r²SCAN run on tetragonal Mg₂CuAl (space group P4mm) finished: a = 2.999 Å, c-axis lattice parameter = 7.651 Å
r2SCAN+D4 run on monoclinic In₃Ga₃N₅As (space group Cm), O replacing N (site 4 of 5), 1 in 15 (remark: doubtful) finished: energy of substitution = -2.3 eV
r²SCAN run on BaIr2Ga9 (space group P6/mmm), Ru substituting for Ir, 1 in 4 finished: near-Fermi-level density of states (DOS, window half-width ≈ 0.4 eV) = 0.188 states/eV per atom
r2SCAN+SOC run on monoclinic BaSiSe₃(001) slab (space group C2/m), 16.0 Å film (remark: doubtful: it includes the strain energy of another functional's geometry) finished: surface energy σ = 0.2 J m⁻²